Computed values

compound  symmetry  theory  signed inversion gap at the HSE06 level (positive if normal, negative if inverted) [eV]  HSE06+SOC band gap [eV]  topological bandgap Eg,topo (HSE06) [eV]
trigonal Li₃LaBi₂  P3̄m1  HSE06 with spin-orbit coupling  0.57  0.00  0.00
La2GeBr2  P-3m1  HSE06 with spin-orbit coupling  0.80  0.62  0.00
antiperovskite Sr3PbO  Pm-3m  HSE06 with spin-orbit coupling  -0.29  0.00  0.00
1T-PtS₂  -  HSE06 with spin-orbit coupling  2.82  1.42  0.00